First-principles data

We ran PET-OMat-S (machine-learned potential) on Sn2Cu2AsP2Sb [C2] and found that its shear sound speed (polycrystalline) is 1.745 km s⁻¹ and its Debye temperature ΘD from the average sound velocity is 202.6 K. When VMnRbBr6 [P312] is calculated with DFT (PBEsol), the shear sound speed (polycrystalline) is 1.355 km s⁻¹ and the Debye temperature ΘD from the average sound velocity is 141.0 K. We ran EAM (force field) on Fe2PdPt5 [I4/mmm] (remark: not the ground state) and found that its shear sound speed (polycrystalline) is 2.074 km s⁻¹ and its Debye temperature ΘD from the average sound velocity is 289.6 K. When Co4FePtNi12 [P-1] is calculated with MACE-MPA-0 (machine-learned potential), the shear sound speed (polycrystalline) is 3.230 km s⁻¹ and the Debye temperature ΘD from the average sound velocity is 478.0 K. We ran DFT (PBEsol) on Al2Ta3W3 [Pmm2] and found that its shear sound speed (polycrystalline) is 2.482 km s⁻¹ and its Debye temperature ΘD from the average sound velocity is 328.1 K. We ran PET-OMat-S (machine-learned potential) on Al8RuOs2Fe [Pm] and found that its shear sound speed (polycrystalline) is 3.307 km s⁻¹ and its Debye temperature ΘD from the average sound velocity is 455.9 K. We ran PET-OMAD-S (machine-learned potential) on AlInTiHf [I4/mmm] and found that its shear sound speed (polycrystalline) is 2.530 km s⁻¹ and its Debye temperature ΘD from the average sound velocity is 317.9 K. When BiSc8Sb3S4 [Fmm2] is calculated with PET-OMAD-S (machine-learned potential), the shear sound speed (polycrystalline) is 2.938 km s⁻¹ and the Debye temperature ΘD from the average sound velocity is 350.6 K. We ran PET-MAD-S 1.6 (machine-learned potential) on Pb3SnPd8 [Pm] and found that its shear sound speed (polycrystalline) is 1.270 km s⁻¹ and its Debye temperature ΘD from the average sound velocity is 164.3 K. When Ga2Al3N5 [Imm2] is calculated with DFT (PBEsol), the shear sound speed (polycrystalline) is 5.053 km s⁻¹ and the Debye temperature ΘD from the average sound velocity is 755.6 K. When ScHfZrZn3 [I4/mmm] is calculated with PET-MAD-S 1.6 (machine-learned potential), the shear sound speed (polycrystalline) is 1.921 km s⁻¹ and the Debye temperature ΘD from the average sound velocity is 245.1 K. We ran DFT (PBEsol) on Fr3CuAg2Sb2 [C2/m] and found that its shear sound speed (polycrystalline) is 0.953 km s⁻¹ and its Debye temperature ΘD from the average sound velocity is 96.41 K. We ran DFT (PBEsol) on Ga2SeTe2 [Cc] and found that its shear sound speed (polycrystalline) is 1.823 km s⁻¹ and its Debye temperature ΘD from the average sound velocity is 195.6 K. When Ag3CuPt6Ti2 [Cm] is calculated with EAM (force field) (remark: doubtful: it relaxed to a cell whose proportions differ from the given one's by over 8%), the shear sound speed (polycrystalline) is 1.895 km s⁻¹ and the Debye temperature ΘD from the average sound velocity is 257.1 K. When Hf4ZnMgO10 [Amm2] is calculated with MACE-MPA-0 (machine-learned potential), the shear sound speed (polycrystalline) is 2.803 km s⁻¹ and the Debye temperature ΘD from the average sound velocity is 390.4 K. We ran PET-OMat-S (machine-learned potential) on InZnIr4Sc8 [C2/m] and found that its shear sound speed (polycrystalline) is 2.076 km s⁻¹ and its Debye temperature ΘD from the average sound velocity is 257.2 K. When IrMoRe2Ta4 [Pmmm] is calculated with hybrid DFT (HSE06), the shear sound speed (polycrystalline) is 2.919 km s⁻¹ and the Debye temperature ΘD from the average sound velocity is 382.7 K. We ran PET-MAD-S 1.6 (machine-learned potential) on Ti2NbGe [P21/m] and found that its shear sound speed (polycrystalline) is 2.683 km s⁻¹ and its Debye temperature ΘD from the average sound velocity is 353.7 K. We ran DFT (PBEsol) on AgNi2Co3 [P-6m2] and found that its shear sound speed (polycrystalline) is 2.850 km s⁻¹ and its Debye temperature ΘD from the average sound velocity is 420.9 K. When SnIn3Al4Cu4Sc4 [Immm] is calculated with MACE-MPA-0 (machine-learned potential), the shear sound speed (polycrystalline) is 2.868 km s⁻¹ and the Debye temperature ΘD from the average sound velocity is 361.6 K. We ran PET-OMat-S (machine-learned potential) on FeNb4Ta [C2/m] and found that its shear sound speed (polycrystalline) is 1.942 km s⁻¹ and its Debye temperature ΘD from the average sound velocity is 254.3 K. When Mg2Hg4S2Te3Se [P1] is calculated with DFT (PBEsol), the shear sound speed (polycrystalline) is 1.463 km s⁻¹ and the Debye temperature ΘD from the average sound velocity is 158.8 K. We ran AM05 on Ba4S3O [P-43m] and found that its shear sound speed (polycrystalline) is 1.107 km s⁻¹ and its Debye temperature ΘD from the average sound velocity is 112.1 K. We ran DFT (PBEsol) on Cs4La4Se3STe4 [R3m] and found that its shear sound speed (polycrystalline) is 1.800 km s⁻¹ and its Debye temperature ΘD from the average sound velocity is 177.9 K. We ran DFT (PBEsol) on NbCa2N3 [C2/c] and found that its shear sound speed (polycrystalline) is 3.628 km s⁻¹ and its Debye temperature ΘD from the average sound velocity is 489.2 K. When In3Hg2Li3Se6S2 [P1] is calculated with SevenNet-0 (machine-learned potential), the shear sound speed (polycrystalline) is 1.579 km s⁻¹ and the Debye temperature ΘD from the average sound velocity is 175.6 K. When AgSbSeS2 [Cm] is calculated with PET-OMat-S (machine-learned potential), the shear sound speed (polycrystalline) is 1.528 km s⁻¹ and the Debye temperature ΘD from the average sound velocity is 171.8 K. We ran DFT (PBEsol) on Cs3H2F [Immm] and found that its shear sound speed (polycrystalline) is 1.459 km s⁻¹ and its Debye temperature ΘD from the average sound velocity is 157.1 K. We ran SevenNet-0 (machine-learned potential) on HgZn5Cd2S2Te6 [Amm2] and found that its shear sound speed (polycrystalline) is 1.528 km s⁻¹ and its Debye temperature ΘD from the average sound velocity is 165.8 K. We ran PET-OMAD-S (machine-learned potential) on WNb2SiGe5 [C2] and found that its shear sound speed (polycrystalline) is 3.447 km s⁻¹ and its Debye temperature ΘD from the average sound velocity is 458.1 K. When Hg3CdS2SeTe [Amm2] is calculated with PET-OMat-S (machine-learned potential), the shear sound speed (polycrystalline) is 1.407 km s⁻¹ and the Debye temperature ΘD from the average sound velocity is 151.4 K. We ran DFT (PBEsol) on Ir5Rh4Co [P4/mmm] and found that its shear sound speed (polycrystalline) is 3.417 km s⁻¹ and its Debye temperature ΘD from the average sound velocity is 474.5 K.